Simulation summary

calcite-type InBO3 (R-3c) | G₀W₀@r2SCAN (with r2SCAN's spin-orbit coupling added) | calculated excess of the least direct gap over the band gap by G0W0 with spin-orbit coupling 0.48 eV
hexagonal V7CrB8P4 (P-6m2) | r2SCAN+rVV10 | magnetic moment 0.00 μB/atom